Computed values

According to PET-OMAD-S (machine-learned potential), tetragonal LaZnPO (P4/nmm) ((100)-plane biaxial strain: +0.5%) (remark: without LO-TO splitting) has a highest-frequency Γ mode without LO–TO splitting of 401 cm^-1.